With r2SCAN+D3(BJ)-ATM, we obtain for a neutral Se interstitial in Ag2SnSe3 (Cm) (36-atom cell, from the pure elements) an energy of formation of 0.68 eV. With HSE12, we obtain for the (101) face of RhSn4 (P4/nbm) (8.5-Å-thick slab) a calculated band gap of 0.00 eV. With HSE12s, we obtain for the (100) face of CaRuIrSi2 (I-4m2) (6.2-Å-thick slab) a work function φ of 4.36 eV. Calculations on the (010) face of LuSeO3F (P21/m) (10.3-Å-thick slab) with r2SCAN+D4 yield a conduction band minimum below the vacuum level of 2.69 eV. Calculations on fergusonite yttrium niobate with r2SCAN0 yield a calculated maximum bandgap in the neighbourhood of the Fermi energy of 6.379 eV and a calculated electronic gap between occupied and empty levels of 6.379 eV. In experiments on YNbO4 (C2/c), the optical gap is 4.4 eV (luminescence excitation spectrum). With MACE-MPA-0 (machine-learned potential), we obtain for the (010) face of RbNa5As2 (Immm) (4.5-Å-thick slab) a surface energy σ of 0.20 J/m2. With MS-PBEl, we obtain for Al substituting for Sn (next to 3 Ge and 1 Si) in Sn2Ge7Si3 (Cm) (1 in 6) (remark: doubtful: it includes the strain energy of another functional's geometry) a ΔE_sub of -0.34 eV. With r2SCAN0, we obtain for a substitutional Ge impurity at the As site in CsKAs2P (Fmmm) (1/12 substitution) a calculated maximum bandgap in the neighbourhood of the Fermi energy of 1.133 eV, a calculated electronic gap between occupied and empty levels of 1.133 eV, a total spin magnetic moment of the cell of 1 μB and a largest local spin magnetic moment μ_spin of 0.183 μB. With DFT-PBEsol, we obtain for the (11-20) face of SrPtWO6 (P312) (7.9-Å-thick slab) (remark: doubtful: a missing or small moment may come from starting with too little spin, or none) a conduction band minimum below the vacuum level of 5.62 eV. With DFT-PBEsol, we obtain for a substitutional Cr impurity at the Nb site in A15 niobium-tin (1/24 substitution) (remark: doubtful) a total spin magnetic moment of the cell of 2.124 μB and a largest local spin magnetic moment μ_spin of 1.311 μB. With N12-SX, we obtain for a (110) surface slab of Na2LiCoH6 (around 7 angstroms thick, outermost hydrogen swapped out for chlorine) (remark: doubtful: the cell's symmetry or starting geometry may have kept it from a lower structure) a calculated band gap of 0.00 eV. With DFT-PBEsol, we obtain for a substitutional Se impurity at the O site (site 4 of 6) in zirconium tungstate (Pmn21) (1/32 substitution) a ΔE_sub of 2.95 eV. Calculations on the (110) face of AgCu3 (P4/mmm) (7.6-Å-thick slab) with DFT-PBEsol (remark: doubtful) yield an average DOS within approximately ±0.2 eV of the Fermi level of 0.273 states/eV per atom. Calculations on Sb substituting for Sn (site 1 of 2) in MoReSn2S8 (P1) (1 in 6) with DFT-HSE06 (remark: doubtful: it includes the strain energy of another functional's geometry) yield a ΔE_sub of 0.56 eV. Calculations on a neutral S-on-Cu antisite defect in BaCu3S3 (R-3) (periodic cell with 28 atoms) with DFT-PBEsol yield an average DOS within approximately ±0.4 eV of the Fermi level of 0.580 states/eV per atom. Calculations on the (11-20) face of MgCd2S2Te (P3m1) (10.6-Å-thick slab) with DFT-HSE06 yield a conduction band minimum below the vacuum level of 3.66 eV.